Simulation summary

We ran DD-PBE0 on r2SCAN geometries on Co_i in amorphous SiO₂ (electron chemical potential at midgap) (remark: not checked against measurements; a learned potential made the glass) and found that its lowest-energy charge state is 1 e.